Calculated properties

Q: What does CCSD(T)//PBE0-D3(BJ) give for the gas-phase reaction Ti(CF3)(NMe2)3 → Ti(NMe2)3 + CF3?
A: The ΔH$_{diss}$(298 K) of the bond is 320.0 kJ/mol.

Task: estimate the CCSD(T)//PBE0-D3(BJ) result for the gas-phase reaction BCl2(OH) → BCl2 + OH (remark: not checked against measurements).
Answer: ΔH$_{diss}$(298 K) of the bond 612.1 kJ/mol

Task: estimate the r²SCAN-D4//PBE0-D3(BJ) result for the gas-phase reaction ZrCl3I → ZrCl3 + I (remark: not checked against measurements).
Answer: ΔH$_{diss}$(298 K) of the bond 330.1 kJ/mol

Q: What does ωB97M(2)//PBE0-D3(BJ) give for the gas-phase reaction Cr(dmamp)3 → Cr(dmamp)2 + dmamp (dmamp: 1-dimethylamino-2-methyl-2-propoxo) (remark: not checked against measurements)?
A: The ΔH$_{diss}$(298 K) of the bond is 312.9 kJ/mol.